First-principles data

Within PET-OMAD-S (machine-learned potential), KSnSb (P3m1) is found to have a formation energy per atom of -0.33 eV atom⁻¹. Within MACE-MPA-0 (machine-learned potential), VCrIr3Co3 (P-6m2) (remark: without LO-TO splitting) is found to have a highest Γ-point phonon frequency of 258 cm⁻¹. Within GGA-PBEsol, delafossite LaCuO<sub>2</sub> (R-3m) (-2.4% biaxial strain in the (0001) plane) is found to have a lowest optical phonon frequency at Γ (imaginary shown as negative) of 115.5 cm⁻¹. TaNb3Au (Cmmm) was studied in r²SCAN, where its N(E) within ~0.4 eV of E<sub>F</sub> equals 0.921 states/eV per atom, its maximum zone-centre vibrational frequency of the computational cell equals 224.1 cm⁻¹ and its mixing enthalpy with respect to Fmmm Ta<sub>4</sub>Au and Fmmm Nb<sub>4</sub>Au equals -10.37 meV/atom. Ca<sub>2</sub>MgSe<sub>3</sub> (Cc) was studied in DFT-LDA (remark: doubtful), where its directionally averaged hole effective mass (harmonic mean) equals 4.942 m_0. cupric phosphide (P-4m2) was studied in MACE-MPA-0 (machine-learned potential) (remark: without LO-TO splitting), where its highest Γ-point phonon frequency equals 272 cm⁻¹. Within DFT-LDA, Zr<sub>6</sub>PtAg (Pm-3) is found to have a V/N of 19.6 Å^3/atom. Within r²SCAN, ordered HgSn<sub>0.5</sub>Ge<sub>0.5</sub>P<sub>2</sub> (I-4) (on the lattice of Hg2SnSiP4) (remark: without LO-TO splitting) is found to have a highest Γ-point phonon frequency of 379 cm⁻¹.